Computed values

* tetragonal Al1 In1 Pd2(110) (#123), 4.3 Å film: HISS (remark: doubtful: it includes the strain energy of another functional's geometry) surface energy σ 1.24 J/m2
* cubic Hf1 Pd1 Zn2(110) (#216), 8.9 Å film: MS-PBEl (remark: doubtful: it includes the strain energy of another functional's geometry) surface energy σ 1.52 J/m2
* tetragonal Ge1 Sb1 V1(100) (#129), 3.6 Å film: r2SCAN+SOC (remark: doubtful: it includes the strain energy of another functional's geometry) surface energy σ 0.97 J/m2
* tetragonal C1 Si7(100) (#121), 7.8 Å film: HISS (remark: doubtful: it includes the strain energy of another functional's geometry) surface energy σ 2.08 J/m2